Computed values

According to r2SCAN, orthorhombic Ca2ScO3 (Immm) has an average QTAIM atomic volume of Ca of 11.4 Å³, an average QTAIM atomic volume of Sc of 10.0 Å³ and an average QTAIM atomic volume of O of 14.3 Å³.

According to r2SCAN, SrAuZnSn2 (I-4m2) has a N(EF) with SOC of 0.25 per eV per atom.

At the r2SCAN level, monoclinic Y3Pt4Ge2 (C2/m) shows a Drude plasma frequency of 3.77 eV, a √⟨v_F²⟩ of 5.00 ×10⁵ m/s, a resistivity–mean free path product (ρλ) of 18.3 ×10⁻¹⁶ Ω m², a minimum plasma frequency of 2.85 eV, a max. plasma freq. of 5.00 eV and a resistivity scaling figure of merit ρλ for the best axis of 11.2 ×10⁻¹⁶ Ω m².

According to r2SCAN+rVV10, rhombohedral CaLa6OsI12 (R-3) has a closest La–Os contact distance of 2.86 Å, a closest Ca–I contact distance of 3.13 Å and a closest La–I contact distance of 3.25 Å.